First-principles data

According to r²SCAN+rVV10, a surface Ru atom (bonded to 9 Ru, and to Cl of the adsorbate; level with the adsorbate-free surface's top heavy atom; one of 8 alike) beside reacted MoOCl4 (split into ClMoO (on Ru) and 3 × Cl (on Ru)) on bare Ru(0001) (coverage 0.99 per nm²) (remark: other products may be lower) has a minimum bond distance r_min(Ru–Ru) of 2.55 angstrom, a longest Ru–Ru bond of 2.76 angstrom and a distance from surface Ru to the bonded Cl atom of the adsorbate of 2.47 angstrom.